| formula | symmetry | functional | remark | result |
|---|---|---|---|---|
| Pb6Hg2TeSSe6 | I4mm | SevenNet-0 (machine-learned potential) | without LO-TO splitting | top zone-centre optical mode 150 cm^-1 |
| Ti₂FePtCo₂Al₂ | P4̄m2, no. 115 | GGA-PBEsol | - | net magnetic moment μ 0.12 μB per atom |